compound & case & theory & remark & (+1/0) charge transition level above the VBM of 4H-SiC [eV] \\
\hline
interstitial C near the interface of nitrided SiO2 on the polar faces of 4H-SiC & 1.8 Å into the amorphous SiO2 from interface 1, the Si face, (0001), of 4H-SiC against nitrided SiO2, bonded to 1 C + 1 H at charge +2, bonded to 1 C + 2 Si at charge -2 & HISS & one site in one model; a metastable level in HSE06; the defect moves or rebonds away from this site; the same calculation in HSE06 missed its lab check & 0.75 \\